1. LiCoO2(0001)/ferroelectric orthorhombic HfO2(110) heterojunction, lattice match 2: r2SCAN+rVV10 with HSE06 band edges band offset VBM(film) − VBM(substrate) 1.11 eV, band offset CBM(film) − CBM(substrate) -0.678 eV
2. SnTe(110)/Si(110) heterojunction: r2SCAN+rVV10 with HSE06 band edges band offset VBM(film) − VBM(substrate) 0.626 eV, band offset CBM(film) − CBM(substrate) -0.235 eV; vs experiment: the interface of Si with SnTe: valence band offset = 0.1 eV (SnTe's edge is the higher, film, 80 to 180 K, thin Te layer at interface, p-type Si (100) substrate, I-V activation energy)